First-principles data

With r2SCAN, we obtain for CoPtSn4 [R-3m, no. 166] an absorption of a small sphere in water (400 to 700 nm) of 12 μm²/μm³ and an absorption of a small sphere in water (700 to 1350 nm) of 5.7 μm²/μm³. Calculations on YTaRh2Sb2 [Pmn21, no. 31] with HSE06 yield a computed band gap of 1.29 eV.